Computed values

- full-Heusler GaZrNi₂: DFT-r2SCAN ħω_max 28 meV
- Cu₂LiSbS₄ (space group I-42m), 300 K: DFT-r2SCAN lattice thermal conductivity κ_L of an individual 100 nm crystallite along the a axis 2.2 W/m-K, κ_L ∥ b (within one 100 nm grain) 2.2 W/m-K, κ_L along c in a single 100 nm grain 2.2 W/m-K
- trigonal Cr₂S₃: DFT-r2SCAN E_form -1.0 eV per atom; vs measured: Cr2S3 (phase not stated): formation enthalpy = -110 kcal/mol (298 K)
- ordered BaHf₀.₂₅Ti₀.₇₅O₃ (space group I4mm): DFT-r2SCAN mean ε_∞ 5.25